We ran PET-OMat-S (machine-learned potential) on PdNiSi4 [No. 123] (remark: doubtful: the cell and its end members may not have kept one structure) and found that its NiSi2–PdSi2 mixing energy (Fm-3m endmembers as reference) is 12.89 meV per atom.